Calculated properties

Within ωB97M-V/SMD//B3LYP-D4, TS2 (Si–N bond cleavage, SiBN model cluster SiF3-NHBH2, aqueous F⁻ etchant) (3 further explicit waters, etchant at 1 mol/L, associative path; at this point: Si-O forms) is found to have a bond order (Wiberg) of the Si–N linkage to the departing fragment of 0.65, an IAO net charge q(Si) of the central atom of 2.00 e, a net atomic charge of the leaving N from IAO population analysis of -0.96 e and a Wiberg bond index (WBI) for the incipient Si–O bond of 0.08. A mercury substitutional on germanium (Hg_Ge) in rutile GeO2 (charge -1, spin 1/2, about D2h symmetry, nucleus: Ge with 6 O at 1.85 to 1.90 Å, 3.45 Å from the atom with the most spin, mean of 4 alike) was studied in r²SCAN on HSE06 geometries (remark: the isotropic part lacks core polarization), where its isotropic hyperfine coupling A_iso of the ⁷³Ge nucleus equals 1.22 MHz and its b(⁷³Ge) (hyperfine tensor with A∥ = a + 2b) equals -0.14 MHz. polar Pca2₁ Hf0.5Zr0.5O2 containing Mg on 6.25% of cation sites together with compensating O-site vacancies on 3.12% of O sites ((111) epitaxial film, -2% biaxial strain, alloy modeled by one Hf15Zr15Mg2O62 SQS, polarization reversal of 32 formula units along the lowest path found without constraints) was studied in HSE06 on r²SCAN+rVV10 geometries, where its computed E_gap (at the transition state) equals 5.52 eV. gaseous PtBr2 (name: platinum dibromide) was studied in G0W0@ωB97X-D3(BJ)//ωB97X-D3(BJ) (remark: not checked against measurements), where its ionization energy of occupied level 13, counted from the highest, degenerate levels grouped equals 24.3 eV and its ionization energy of occupied level 14, counted from the highest, degenerate levels grouped equals 24.8 eV.